Calculated properties

compound, symmetry, case, method, remark, result
"slab model of the tetragonal HfO₂ (110) surface (P42/nmc, free-standing, 6 cation layers)", -, "reference cell for hkl: 3.6 × 3.6 × 5.2 Å, adsorbate loading per face: 1 HF per 26 Å²", r²SCAN+rVV10, not checked against measurements, energy of the crystal that it was cut from relative to the bulk monoclinic (P21/c) phase 127.8 meV per cation
monoclinic IGZO, #10, "vacancy-hydrogen pair (Vac_Ga–Hᵢ), ordered cations, spin moment of 1 μB in the +1 charge state and 0 μB in the 0 charge state", r²SCAN, "one charge is never the lowest (negative U); the spin is unsure; from an extrapolated curve; such barriers missed their lab check, and real ones can be far lower", classical capture barrier from the configuration-coordinate curves (electron capture at charge +1) 0.00 eV; Marcus capture barrier (electron capture at charge +1) 0.04 eV; classical capture barrier from the configuration-coordinate curves (hole capture at charge 0) 0.02 eV; Marcus capture barrier (hole capture at charge 0) 0.06 eV
"one Pd atom on suspended single-layer 1T-PtS₂ with a closest-spaced pair of V_S, one per face", -, -, r²SCAN+rVV10, this method missed its lab check; the empty opening is metastable, "binding energy (at its deepest site, against the free atom, positive if bound) 4.69 eV; energy relative to the free atom (at the transition state for passing through) -2.36 eV; energy relative to bulk Pd (at its deepest site) -0.25 eV; energy relative to bulk Pd (at the transition state for passing through) 2.08 eV; energy relative to an adatom on the pristine sheet (at its deepest site) -1.98 eV; energy relative to an adatom on the pristine sheet (at the transition state for passing through) 0.36 eV"
N₂O on non-crystalline Al₂O₃ with 7.2 F per nm², -, "adsorbed as the whole molecule, 0.90 per square nanometre", RPBE-D3//r²SCAN+rVV10, "not checked against measurements; one small patch, and a learned potential made the glass; the surface is metastable, as it has a lower form", adsorption energy (negative if bound) -0.38 eV
Ru(0001) slab with an ordered (2×2) overlayer of O adatoms in threefold hcp positions (¼ monolayer), -, "C atom (in C9H9O3Ru; bonded to 3 C and Ru; one of 2 alike) of the adsorbed product of the step Ru(dmbd)(CO)3 → C9H9O3Ru* + H* (Ru(dmbd)(CO)3 dissociates at a C-H bond of one of the diene's methyls; dmbd = 2,3-dimethylbutadiene), 0.99 nm⁻² coverage", r²SCAN ΔSCF on r²SCAN+rVV10 geometries, not checked against measurements; the product may have lower forms, "core-level C 1s binding-energy shift (relative to C bonded to 3 C and Ru in gaseous Ru(dmbd)(CO)3, after adding the adsorbate-free surface's work function) -1.12 eV; initial-state part of the C 1s shift (relative to C bonded to 3 C and Ru in gaseous Ru(dmbd)(CO)3, after adding the adsorbate-free surface's work function) 1.10 eV; final-state (screening) part of the C 1s shift (relative to C bonded to 3 C and Ru in gaseous Ru(dmbd)(CO)3, after adding the adsorbate-free surface's work function) -2.22 eV"
ZrIn2, I41/amd, r2SCAN structure, PBEsol, -, "product ρλ of resistivity and mean free path (constant mean free path, along a) 20.0 ×10⁻¹⁶ Ω m²; product ρλ of resistivity and mean free path (constant mean free path, along c) 30.2 ×10⁻¹⁶ Ω m²; product ρλ of resistivity and mean free path (constant mean free path, from the conductivity's mean over directions) 22.6 ×10⁻¹⁶ Ω m²"
"aqueous conversion of [Fe(C3H2O4)(H2O)4]⁺ (octahedral, sextet, ligand bound by 2 carboxyl O) to [Fe(C3H3O4)(OH)(H2O)3]⁺ (octahedral, sextet, ligand bound by 2 carboxyl O, protonated at carboxyl O)", -, "balanced by liquid water; ligand, in any protonation state: malonate", ωB97M-V/SMD//B3LYP-D4 with no outer waters, not checked against measurements, standard Gibbs energy change at 25 °C 19.0 kJ/mol
dissociative attachment process e + AlH₂(OSiH₃) → H⁻ + AlH(OSiH₃) in the gas phase, -, -, r²SCAN-D4//ωB97X-D3(BJ), not checked against measurements, thermochemical threshold energy at 0 K 2.72 eV
tetragonal tantalum phosphide, #109, "free-standing (001) slab, 2.28 nm thick,, asymmetric slab of 16 atomic layers, Ta-terminated top surface, T = 300 K, transport along the lower-conductivity in-plane <100> direction", r²SCAN, "not checked against measurements; magnetic here, unlike the bulk, perhaps spuriously; functionals differ widely on its moments", ballistic conductance per width (Fermi level shifted by -0.2 eV) 10.0 G₀/nm; ballistic conductance per width (Fermi level shifted by -0.1 eV) 8.64 G₀/nm; ballistic conductance per width (Fermi level shifted by +0.1 eV) 5.43 G₀/nm; ballistic conductance per width (Fermi level shifted by +0.2 eV) 4.60 G₀/nm
Cu, Fm-3m, "solute Ru on the (111) surface, unreconstructed, with the B step (close-packed, with a triangular microfacet), on the vicinal (332) surface with terraces 11.7 Å wide, one Ru per 7.6 Å of step, with Ru as an adatom on the terrace", PBEsol, -, magnetic moment of Ru 1.9 μB
added Mo atom in a-Si₂N₂O, -, Fermi level at the middle of the band gap, DD-PBE0 on r²SCAN geometries, not checked against measurements; a learned potential made the glass; no lower charge was tried; the guest binds to a flaw of the glass in some cells, most stable charge state 0.00 e
the gas-phase addition MoO2Cl2 + HCHO → Mo(HCOO)(OH)Cl2, -, -, ωB97X-D3(BJ), -, Hirshfeld charge on the Mo in the product 0.73 e; Hirshfeld charge on the C in the product 0.20 e
gaseous GaH3(thf), -, thf: tetrahydrofuran, PBE0-D3(BJ), -, dipole moment 4.78 D; HOMO energy -7.52 eV; calculated HOMO-LUMO gap 7.10 eV; zero-point energy 366.6 kJ/mol; standard entropy at 298 K 385 J/(mol K); harmonic wavenumber of the strongest infrared band 752 cm-1
YRuSi, Pnma, "r2SCAN structure, axes b < a < c", r²SCAN + SOC + Boltzmann transport with a constant mean free path, the same calculation in r2SCAN missed its lab check; so anisotropic that a polycrystal's value can lie far from the mean, ordinary weak-field Hall coefficient at 295 K (negative if electron-like) (field along a) 4.05 ×10⁻¹⁰ m³/C; ordinary weak-field Hall coefficient at 295 K (negative if electron-like) (field along b) 9.56 ×10⁻¹⁰ m³/C; ordinary weak-field Hall coefficient at 295 K (negative if electron-like) (field along c) 5.89 ×10⁻¹⁰ m³/C; ordinary weak-field Hall coefficient at 295 K (negative if electron-like) (averaged over directions) 6.50 ×10⁻¹⁰ m³/C
"hydroxylated monoclinic ZrO2(-111), with 4.5 bridging OH per nm²", -, "reaction Ru(dmbd)(CO)3 → RuC9H10O3* (in which its C bonds to the surface's O; Ru(dmbd)(CO)3 = tricarbonyl(2,3-dimethylbutadiene)ruthenium), 1.33 nm² cell, gas at 10 Pa", transition-state theory on r²SCAN+rVV10, this method missed its lab check on sticking probabilities; with estimated vibrations, "Arrhenius activation energy of the reaction from the adsorbed state (250 °C) 0.85 eV; log10 of the prefactor of the reaction from the adsorbed state in s⁻¹ (250 °C) 10.7; log10 of the rate constant of the reaction from the adsorbed state in s⁻¹ (250 °C) 2.6; log10 of the reverse rate constant in s⁻¹ (250 °C) 5.4; log10 of the forward rate per site in s⁻¹, ignoring the reverse reaction (250 °C) -3.2"
elementary step CH₃C(O)CHC(CH₂)O* + O* → CH₂C(O)CHC(CH₂)O* + OH* on Ni(111), -, -, harmonic transition-state theory on rev-vdW-DF2, "this method missed its lab check on barriers; the barrier may be too low, as DFT didn't follow the whole path", "log10 of the forward rate constant in s⁻¹ (200 °C, per site at unit coverages) 3.2; log10 of the forward rate constant in s⁻¹ (300 °C, per site at unit coverages) 4.9; log10 of the forward rate constant in s⁻¹ (400 °C, per site at unit coverages) 6.0; log10 of the backward rate constant in s⁻¹ (300 °C, per site at unit coverages) 6.8"
lone Cu adatom on 1.5% biaxially compressed Mo(110), -, -, PBEsol, not checked against measurements, hopping diffusion barrier in the easiest direction 0.260 eV
CH₃N_ads on cobalt (0001), -, -, r²SCAN+rVV10//rev-vdW-DF2, the same calculation in rev-vdW-DF2 missed its lab check, "formation energy (against CH4(g), NH3(g) and H2(g)) 0.66 eV"
non-crystalline In–Ga–Zn oxide with [In]:[Ga]:[Zn] = 1:3:2, -, "O atom (bonded to 2 Ga and 1 Zn; 2.81 Å from the defect) at an O vacancy holding one H (charge -1; as H on metal; the missing O was bonded to 2 Ga and 1 Zn; nearest metals Zn at 1.2 Å, Ga at 1.8 Å, Ga at 2.2 Å, Zn at 3.1 Å and Zn at 3.6 Å)", LAK on r²SCAN geometries, "such values missed their lab check; a learned potential made the glass; metals trap two of the electrons, and in HSE06 such forms are almost never as stable as charge +1; includes a lasting rearrangement of the glass", quadrupole coupling C_Q of ¹⁷O 5.62 MHz
"SiO₂(0001) (α-quartz, 9.7 geminal SiOH/nm²)", -, "etch step (*O)SiCl3 + HCl(g) + H2O(g) → *OH + H2O(g) + SiCl4(g) (HCl breaking the last Si-O back bond, with H2O as the proton's relay; once the site has reacted with 1 HCl), cell area 1.44 nm²", r²SCAN+rVV10, "this method missed its lab check on barriers; a lower adsorbed state, with the proton already passed, may exist", activation barrier (from the adsorbed state) 1.24 eV
amorphous Ga-Zn oxide (Ga:Zn = 2:1), -, "Ga atom (with a share of the trapped electrons; neighbours O at 1.90, 1.95 and 1.95 Å; nearest metal Ga at 2.50 Å; 1.09 Å from the defect) at an O vacancy holding one H (charge -1; as H on metal; the missing O was bonded to 2 Ga and 2 Zn; nearest metals Ga at 1.1 Å, Ga at 1.7 Å, Zn at 2.5 Å, Ga at 3.2 Å and Zn at 3.4 Å)", r²SCAN, "not checked against measurements; a learned potential made the glass; metals trap two of the electrons, and in HSE06 such forms are almost never as stable as charge +1; includes a lasting rearrangement of the glass; without the cell's charged background, about 0.2 eV higher per unit of positive charge; with the core hole its sign may differ", initial-state Ga 1s binding-energy shift (relative to its element's mean in the defect-free film) 0.11 eV; initial-state Ga 1s binding-energy shift (relative to the same atom without the defect) 0.42 eV
"silicon (001) (clean, 2x1 reconstruction)", -, "band of the Si-Si stretch of SiH2 bonded to Si (one mode per cell) at the reacting site after the step Si2H6(g) → Si2H5* + H* (at the two atoms of one dimer (bare Si and bare Ge)), 2.4 nm² surface cell", rev-vdW-DF2, the product may have lower forms, harmonic wavenumber 410 cm-1
"gas-phase dissociative attachment (e + GeH₂(OH₂) → H + GeH(OH₂)⁻, anion made up of weakly associated fragments)", -, -, B2GP-PLYP-D3(BJ)//ωB97X-D3(BJ), not checked against measurements, thermochemical threshold energy at 0 K 1.85 eV
cubic scandium trialuminide, #221, sulfur hopping between interstitial positions, r²SCAN + harmonic transition-state theory, "not checked against measurements; most of the impurity would be trapped at vacancies, so a measured diffusivity would be lower", log10 of the diffusivity in m²/s (100 °C) -19.0; log10 of the diffusivity in m²/s (400 °C) -13.7; log10 of the diffusivity in m²/s (800 °C) -11.3; activation energy of diffusion (Arrhenius slope at 400 °C) 0.88 eV; log10 of the diffusion prefactor D0 in m²/s (400 °C) -7.1
zinc blende aluminum phosphide, -, chromium incorporated on the aluminum sublattice (Cr_Al), HSE06, this method missed its lab check on levels, emission width at 300 K (hole capture at charge -1) 0.28 eV
gaseous SeMe(NHMe), -, name: methyl(methylamido)selenium, binary-encounter-Bethe (BEB) theory on Hartree-Fock orbitals with an ωB97M-V threshold, not checked against measurements, "electron-impact ionization rate coefficient (Maxwellian electrons, kT = 2 eV) 5.7e-16 m³/s; electron-impact ionization rate coefficient (Maxwellian electrons, kT = 3 eV) 3.7e-15 m³/s; electron-impact ionization rate coefficient (Maxwellian electrons, kT = 5 eV) 2e-14 m³/s; electron-impact ionization rate coefficient (Maxwellian electrons, kT = 10 eV) 9.2e-14 m³/s"
phosphosilicate glass with one P to eight Si (modelled as Si32P4O74), -, "reaction Si-O + NH3 → Si-NH2 + H-O of one molecule with one Si-O bond, at one 1.61 Å bond picked as typical, with the attacked Si bonded to 4 O, and the leaving O to 2 Si at an angle of 156° to the bond", r²SCAN on r²SCAN+rVV10 geometries, the same calculation in r2SCAN+rVV10 missed its lab check on reaction energies; the glass is a bond-switching model; other bonds change too; the attacked bond doesn't fully break, "reaction energy (from the free gas and the empty glass, negative if favourable) 1.06 eV"
monoclinic (P21/c) Hf0.5Zr0.5O2 with Ce on 6.25% of the cation sites, -, "stress-free, one quasi-random Hf15Zr15Ce2O64 cell", r²SCAN, -, shortest edge of the pseudocubic cell 5.163 Å; middle edge of the pseudocubic cell 5.222 Å; longest edge of the pseudocubic cell 5.341 Å
zincite (zinc oxide), -, "copper-nitrogen pair (Cu_Zn–N_O), charge +2, spin 1, about Cs symmetry, nucleus: O with 4 Zn at 1.92 to 2.02 Å, 3.93 Å from the atom with the most spin", r²SCAN on HSE06 geometries, -, quadrupole coupling eQVzz/h of ¹⁷O -0.52 MHz; net spin on the atom (in its Voronoi cell) 0.001 electrons
hexagonal zinc, #194, γ-line for a rigid shift of 1/3[1̄1̄23] on the (112̄2) plane, RPBE on r²SCAN geometries, not checked against measurements, unstable stacking fault energy (relaxed only along the normal) 454 mJ/m²
cleavage of an isolated V(OH)⁺ ion into OH⁺ and a neutral vanadium atom, -, -, ωB97M-V//ωB97X-D3(BJ), not checked against measurements; a ground state's spin is unsure, dissociation energy at 0 K 10.55 eV
rhombohedral Be3 Ta1, #166, crystal structure from r2SCAN, r²SCAN + SOC + Boltzmann transport with a constant relaxation time, the same calculation in r2SCAN missed its lab check on Hall coefficients for a constant mean free path; the mean Hall coefficient's sign depends on the scattering that is assumed, ordinary weak-field Hall coefficient at 295 K (negative if electron-like) (field along a) 2.35 ×10⁻¹⁰ m³/C; ordinary weak-field Hall coefficient at 295 K (negative if electron-like) (field along c) -2.21 ×10⁻¹⁰ m³/C; ordinary weak-field Hall coefficient at 295 K (negative if electron-like) (averaged over directions) 0.828 ×10⁻¹⁰ m³/C